* ordered Sr₀.₅Ca₀.₅Br [R3̄m, #166]: PBEsol formation energy from the elements -1.5 eV per atom